Calculated properties

Compound & System & Method & Remark & Transition level above valence band of monoclinic HfO2 (+1/0) [eV] \\
\hline
defect complex V_O + 2 F near the heterointerface of a monoclinic HfO2(001) film on amorphous SiO2 & defect depth 2.5 Å from interface 1, host m-HfO2 & r2SCAN & one site in one model; the same calculation in HSE06 missed its lab check & 0.37 \\